Q: What does r²SCAN-D4//ωB97X-D3(BJ) give for the gas-phase dissociative ionization e⁻ + Pt(MeCp) → Pt⁺ + MeCp + 2 e⁻ (remark: not checked against measurements)?
A: The thermodynamic threshold energy at 0 K is 12.09 eV.

Task: estimate the B2GP-PLYP-D3(BJ)//ωB97X-D3(BJ) result for gaseous Cr(acac)⁻ (septet, anion of: (acetylacetonato)chromium) (remark: the quintet is spin-contaminated, so the true gap may differ much).
Answer: electronic energy difference E(quintet) − E(septet) 0.49 eV

Task: estimate the rev-vdW-DF2 result for surface-bound (CH₃)₃CNH₂ on silicon-terminated Mo₅Si₃(110) (remark: this method missed its lab check).
Answer: chemisorption or physisorption energy (negative if bound) -1.04 eV and reaction energy to form it from the gases CH₄, NH₃ and H₂ 1.56 eV

Q: What does r²SCAN+rVV10//rev-vdW-DF2 give for the Mo(CO)₄/Mo(110) adsorption system (remark: the same calculation in rev-vdW-DF2 missed its lab check)?
A: The formation energy relative to Mo(s), CH₄(g), H₂O(g) and H₂(g) is 4.05 eV.

Task: estimate the r²SCAN+rVV10 result for Pca21-phase ZrO₂ in which Ce fills adjacent cation planes normal to b in turn, on 12.5% of the cation sites (stress: 0, cell: Zr₂₈Ce₄O₆₄, polarization switching: homogeneous, path: via tetragonal) (remark: this method missed its lab check; real films switch at far lower fields).
Answer: intrinsic coercive field from max. dE/dP along the path, forward switching 6.7 MV/cm and intrinsic coercive field from the maximum slope of the switching path, backward 6.7 MV/cm

Q: What does RPBE//rev-vdW-DF2 give for CO-precovered Rh(111) (7.9 CO per nm²) with adsorbed SiH (periodic surface cell of 1.01 square nanometres) (remark: the same calculation in rev-vdW-DF2 missed its lab check on clean surfaces)?
A: The formation energy w.r.t. SiH₄(g) + H₂(g) is -0.75 eV and the ΔE_ads relative to the clean surface (positive = weaker adsorption) is 0.65 eV.

Task: estimate the harmonic transition-state theory on rev-vdW-DF2 result for splitting of chemisorbed SiBrI₃ into adsorbed SiBrI₂ and an iodine adatom on Si-terminated TaSi₂(101̄2) (remark: this method missed its lab check on barriers).
Answer: log10 k_fwd (s⁻¹) at 200 °C 10.9, log10 k_fwd (s⁻¹) at 300 °C 11.2, log10 k_fwd (s⁻¹) at 400 °C 11.4 and log10 of the reactive uptake coefficient per gas-surface collision at T = 300 °C -0.3

Q: What does r²SCAN+rVV10 give for the reaction Si-O + HF → Si-F + H-O of one molecule with one Si-O bond in amorphous organosilicate dielectric (SiCOH) averaging 0.67 methyl groups per silicon atom (simulated as Si₂₇C₁₈O₄₅H₅₄) (single site chosen for a low-energy transition state: bond length 1.63 Å, Si under attack with 3 O and 1 C neighbors, departing O with 2 Si neighbors and a bond angle of 134°) (remark: the glass is a bond-switching model)?
A: The zero-point energy correction to the pre-reaction complex energy (relative to the free gas and the empty glass) is 0.08 eV and the zero-point vibrational energy correction to the reaction energy (isolated molecule and bare glass as reactants) is 0.09 eV.

Task: estimate the optB88-vdW//rev-vdW-DF2 result for surface-bound CH₃CH(CH₃)C(CH₃)CH₃ on aluminum-terminated RuAl(100) (remark: the same calculation in rev-vdW-DF2 missed its lab check).
Answer: formation energy w.r.t. CH₄(g) + H₂(g) 3.07 eV

Task: estimate the HSE06-D3(BJ)//r²SCAN+rVV10 with a ωB97M-V cluster correction result for the etch step (*Si)2(*SiH)Si(NH2) + H2O(g) + H2O(g) → (*Si)2(*SiH)Si(OH) + H2O(g) + NH3(g) (H2O replacing NH2, with a second H2O as the proton's relay) on (100) face of silicon in the 2×1 reconstruction, with each dimer passivated by one NH₂ and one H and NH₂ confined to one side of the row (lateral cell size: 1.18 nm²) (remark: r2SCAN+rVV10 missed its lab check on barriers).
Answer: E_a (from the adsorbed state) 1.10 eV, transition-state energy relative to the separated reactants 0.02 eV and activation energy of the reverse reaction starting from the adsorbed products 1.07 eV

Task: estimate the ωB97M-V//ωB97X-D3(BJ) result for the gas-phase dissociative electron attachment e⁻ + HfI(NMe2)2 → HfI(NMe2) + NMe2⁻ (remark: not checked against measurements).
Answer: thermodynamic threshold energy at 0 K 3.43 eV

Task: estimate the HSE06 result for the Ga vacancy in wurtzite GaN (space group P6₃mc, no. 186) (spin-3/2 defect with charge 0 in a roughly C_3v configuration).
Answer: combined contribution of all gallium atoms to the net spin magnetisation -0.06 electrons and combined contribution of all nitrogen atoms to the net spin magnetisation 3.06 electrons

Q: What does r²SCAN+rVV10 give for the etch step HBr(g) → Br (on 2 Mo) + H (on 1 N) (HBr splitting its H-Br bond, starting over Mo and N) on pristine β-Mo₂N(001) (in-plane supercell area: 1.44 nm2) (remark: r2SCAN+rVV10's magnetism here may be an artefact; the surface is metastable, as it has a lower form)?
A: The Br-H separation at the saddle point (bond broken in the reaction) is 1.47 angstrom and the lower bound on the imaginary frequency of the transition state is 305 cm⁻¹.

Q: What does rev-vdW-DF2 with HSE06 band edges give for F on the O site in cuprite (Cu₂O) (Δμ_i = 0 for all elements, relative to the elemental phases) (remark: not checked against measurements)?
A: The formation energy (E_F = E_g/2) is 0.24 eV and the stable charge state q at midgap E_F is -1 e.

Task: estimate the r²SCAN+rVV10 result for antipolar orthorhombic (Pbca) HfO2 with Al on 12.5% of the cation sites and compensating vacancies on 3.12% of the O sites, with the dopants filling adjacent cation planes in turn, normal to the polar phase's b axis (σ = 0, Hf₂₈Al₄O₆₂ supercell).
Answer: effective coordination number around Al 5.1, mean interatomic distance from Al to its bonded neighbors 1.900 angstrom, effective coordination number around Hf 6.6, mean interatomic distance from Hf to its bonded neighbors 2.123 angstrom, effective coordination number around O 3.3 and mean interatomic distance from O to its bonded neighbors 2.088 angstrom

Task: estimate the r²SCAN+rVV10 on r²SCAN geometries result for Sn interstitial in a-Al₂O₃ (most stable site in each amorphous cell, cell-averaged) (remark: not checked against measurements; a learned potential made the glass).
Answer: (4+/2+) level relative to the valence band maximum 0.71 eV and (2+/0) level relative to the valence band maximum 3.14 eV